Ti2CoIn (C2/m, monoclinic), (100) face, 6.2 Å film by PET-OMat-S (machine-learned potential) => surface energy 1.51 J/m^2
Y3GaSi3 (Imm2, orthorhombic), (100) face, 9.7 Å film by r2SCAN => surface energy 1.24 J/m^2
UAsTe (P4/nmm, tetragonal), (100) face, 4.1 Å film by PBEsol => surface energy 0.86 J/m^2
SrPdNiAl5 (Imm2), (100) surface, 10.1 Å film by HSE06 (remark: doubtful: it includes the strain energy of another functional's geometry) => surface energy 1.36 J/m^2
SrAu2Ge2 (P4/nmm, tetragonal), (110) face, 4.4 Å film by PET-OMat-S (machine-learned potential) => surface energy 0.61 J/m^2
SrMn2C2 (I4/mmm, tetragonal), (100) face, 3.5 Å film by optB88-vdW (remark: doubtful: it includes the strain energy of another functional's geometry) => surface energy 1.86 J/m^2
La2Rh2Ga (Cmce, orthorhombic), (110) face, 5.1 Å film by HSE06 (remark: doubtful: it includes the strain energy of another functional's geometry) => surface energy 1.06 J/m^2
SrMg4Ga2 (Cmmm, orthorhombic), (100) face, 4.5 Å film by r2SCAN => surface energy 0.85 J/m^2